Compound & System & Method & Remark & Mean abs(C_Q) of Ga-71 over all sites [MHz] & Site-averaged magnitude of the ⁷¹Ga NMR quadrupolar coupling C_Q (28 sites with 4 O in the first coordination shell) [MHz] & Site-averaged magnitude of the ⁷¹Ga NMR quadrupolar coupling C_Q (8 sites with 5 O in the first coordination shell) [MHz] \\
\hline
amorphous Ga-Zn-O with Ga:Zn = 1:1 & 36 Ga atoms, pristine, quenched model 8 & HSE06 on r2SCAN geometries & such values missed their lab check; a learned potential made the glass & 14.5 & 14.4 & 14.9 \\